DFT results

We ran transition-state theory on r2SCAN+rVV10 on HfCl4 adsorbed on a full inhibitor layer of isopropanol (bound by iPrOH → C3H7O* + ½ H2; 3.4 per nm²), less one molecule per cell, on bare Cu(111) slab (supercell area 1.48 nm², p_gas = 10 Pa) (remark: not checked against measurements; with estimated vibrations) and found that its log10(θ) at adsorption-desorption equilibrium for the intact molecule, 250 °C, reactions ignored is -2.9.
When the reaction O-[C3H9Si]* + GaMe3 → O-GaMe2* + [C3H9Si]Me (GaMe3 = trimethylgallium) at a full inhibitor layer of (dimethylamino)trimethylsilane (bound by SiMe3(NMe2) + H* → SiC3H9* + C2H7N; 2.5 per nm²) on a-HfO2 slab with 6.7 surface OH per nm² (slab cell with a surface area of 1.19 nm²) is calculated with r2SCAN+rVV10 (remark: one patch of a glass that a learned potential made), the Bader net atomic charge of the reacting O at the saddle point is -1.45 e, the Bader net atomic charge of the reacting Si at the saddle point is 2.92 e, the Bader net atomic charge of the reacting Ga at the saddle point is 1.43 e and the Bader net atomic charge of the reacting C at the saddle point is -0.64 e.
We ran rev-vdW-DF2//r2SCAN+rVV10 on tetrakis(ethylmethylamido)hafnium adsorbed on α-cristobalite SiO2(101) surface with 4.9 Si-H groups per nm² (slab cell with a surface area of 1.63 nm²) (remark: not checked against measurements) and found that its non-dissociative adsorption energy (negative if bound) is -0.61 eV.
We ran optB88-vdW//r2SCAN+rVV10 on the reaction Ru(dmbd)(CO)3 → Ru(dmbd)(CO)2* + CO (Ru(dmbd)(CO)3 = tricarbonyl(2,3-dimethylbutadiene)ruthenium) on 2×1 reconstruction of Si(100) with one NH2 and one H coadsorbed on each dimer and NH2 at the same end of every dimer in a row (slab cell with a surface area of 1.18 nm²) (remark: not checked against measurements) and found that its reaction energy from the separated reactants to the adsorbed products is 0.33 eV, its energy of the separated products relative to the separated reactants is 0.52 eV and its desorption energy of the gaseous by-product is 0.19 eV.
We ran transition-state theory on rev-vdW-DF2//r2SCAN+rVV10 on the reaction Ru(tmm)(CO)3 → Ru(tmm)(CO)2* + CO* (Ru(tmm)(CO)3 = tricarbonyl(trimethylenemethane)ruthenium) at a full inhibitor layer of 1,3-diisopropylimidazol-2-ylidene (bound by IiPr → C9H15N2* + ½ H2; 1.9 per nm²) on bare Ru(0001) (1.57 nm² cell, gas at 10 Pa) (remark: not checked against measurements; a higher saddle may lie on the way; a spectator ligand has slipped on or left its metal; from a constrained structure, not a true saddle; the inhibitors move aside, over an unknown barrier; the product can fall back, so it assumes a further step that takes 1 s; with estimated vibrations) and found that its lg(r_net / s⁻¹) per site, competing pathways excluded, T = 150 °C is -18.8, its lg(r_net / s⁻¹) per site, competing pathways excluded, T = 250 °C is -16.3 and its lg(r_net / s⁻¹) per site, competing pathways excluded, T = 350 °C is -15.9.
We ran rev-vdW-DF2//r2SCAN+rVV10 on the reaction RuO4 → RuO3* + O* at a full inhibitor layer of 3-hexyne (bound by hexyne → C6H9* + ½ H2; 2.8 per nm²), less one molecule per cell, on TiN(100) (clean surface) (slab cell with a surface area of 1.78 nm²) (remark: not checked against measurements; its electronic state is in doubt; other bonds change too) and found that its reaction energy from the separated reactants to the adsorbed products is -7.04 eV.
When the reaction [C6H13S]* + MoO2Cl2 → Cl* + [C6H13S]MoO2Cl* at a full inhibitor layer of hexanethiol (bound by HexSH → C6H13S* + ½ H2; 5.9 per nm²) on bare Mo(110) slab (slab cell with a surface area of 1.54 nm²) is calculated with rev-vdW-DF2//r2SCAN+rVV10 (remark: not checked against measurements; other bonds change too; the top may be a constrained point on the way into the layer), the ΔE‡ relative to the separated reactants is 2.03 eV.
We ran rev-vdW-DF2//r2SCAN+rVV10 on the reaction Hf(NMe2)4 → C8H23HfN4* + H* (by C-H scission; Hf(NMe2)4 = tetrakis(dimethylamido)hafnium) at a full inhibitor layer of 1-octanethiol (bound by OctSH → C8H17S* + ½ H2; 6.1 per nm²), less one molecule per cell, on bare W(110) slab (slab cell with a surface area of 1.48 nm²) (remark: not checked against measurements; from a constrained structure, not a true saddle; the inhibitors move aside, over an unknown barrier) and found that its ΔE‡ relative to the separated reactants is 5.05 eV, its barrier height measured from the adsorbed state is 5.57 eV and its inhibitor-induced shift in transition-state energy (inhibited minus uninhibited surface, each at its best site) is 8.09 eV.
We ran transition-state theory on HSE06-D3(BJ)//r2SCAN+rVV10 on the reaction [C8H17O3P]H* + Ru(EtCp)2 → [C8H17O3P]Ru(EtCp)* + EtCpH (Ru(EtCp)2 = bis(ethylcyclopentadienyl)ruthenium) at a full inhibitor layer of octylphosphonic acid (bound by OctPO3H2 + NH2* → PC8H18O3* + NH3; 4.3 per nm²), less one molecule per cell, on amorphous Si3N4 film surface with NH2 and NH site densities of 4.3 and 4.3 nm⁻², respectively (supercell area 1.16 nm², p_gas = 10 Pa) (remark: not checked against measurements; from a constrained structure, not a true saddle; its edge-sharing tetrahedra may be unusually reactive; one patch of a glass that a learned potential made; the product can fall back, so it assumes a further step that takes 1 s; the reference layer relaxed to a lower form; the separated products may be too high; the slab has a lower form; with estimated vibrations) and found that its lg(r_net / s⁻¹) per site, competing pathways excluded, T = 150 °C is -29.9, its lg(r_net / s⁻¹) per site, competing pathways excluded, T = 250 °C is -23.8 and its lg(r_net / s⁻¹) per site, competing pathways excluded, T = 350 °C is -19.3.
We ran optB88-vdW//r2SCAN+rVV10 on the reaction Mo(PhEt)2 → C16H19Mo* + H* (by C-H scission; Mo(PhEt)2 = bis(ethylbenzene)molybdenum) on wurtzite CoO(0001) with 5.7 bridging OH per nm² (a model of cobalt's native oxide) (1.40 nm² cell) (remark: not checked against measurements; this method nearly closes the oxide's gap) and found that its reaction energy from the separated reactants to the adsorbed products is 0.08 eV.